First-principles data

We ran r2SCAN on V5IrGa2 (I4/mmm) and found that its average volume per atom is 13.6 Å³ per atom.

When TiPt2Al (P4/mmm) is calculated with EAM (force field) (remark: doubtful: it relaxed to a cell whose proportions differ from the given one's by over 8%), the average volume per atom is 15.6 Å³ per atom.

When Nb5Ir4Rh (P4/mmm) is calculated with r2SCAN, the average volume per atom is 15.8 Å³ per atom.

We ran PBEsol on BaZn2Ge2O7 (Cmcm) and found that its average volume per atom is 15.1 Å³ per atom.

When Hf8Ni4As3P (Cm) is calculated with PBEsol, the average volume per atom is 16.5 Å³ per atom.

We ran rVV10 on Sc2BiSbTe6 (Pm) and found that its average volume per atom is 32.7 Å³ per atom.

We ran SevenNet-0 (machine-learned potential) on Ag2CuAl4 (Cm) and found that its average volume per atom is 16.0 Å³ per atom.

When Hg6TeS5 (P1) is calculated with PBEsol, the average volume per atom is 24.7 Å³ per atom.

When AcLaTl2Te4 (P2/m) is calculated with SevenNet-l3i5 (machine-learned potential), the average volume per atom is 40.2 Å³ per atom.

We ran PBEsol on In3S (R-3m) and found that its average volume per atom is 24.5 Å³ per atom.

We ran PBEsol on Ca2MnO4 (Pbam) and found that its average volume per atom is 11.5 Å³ per atom.

When Co5Ni (Pm) is calculated with r2SCAN, the average volume per atom is 10.6 Å³ per atom.

When Y4Fe4InGa (C2/m) is calculated with HSEsol, the average volume per atom is 19.3 Å³ per atom.

We ran PET-OMat-S (machine-learned potential) on Co4Fe4PdPt3Ni4 (C2/m) and found that its average volume per atom is 12.5 Å³ per atom.

When TiCoPtAl (I-4m2) is calculated with r2SCAN, the average volume per atom is 13.6 Å³ per atom.

When AgCd2BSe4 (I-4) is calculated with PET-MAD-S 1.6 (machine-learned potential), the average volume per atom is 23.8 Å³ per atom.